DFT results

a-In-Ga-O (In:Ga = 1:2) containing an O_i defect, site with a peroxo group for q = 0, binding Ga (1.95 Å) and In (2.20 Å) through one O, Ga (2.02 Å) and In (2.17 Å) through the other / r2SCAN (remark: a learned potential made the glass; not checked against measurements, and a related check on crystals missed; a single hole may be bound too weakly; one site in one model) / effective correlation energy U -0.13 eV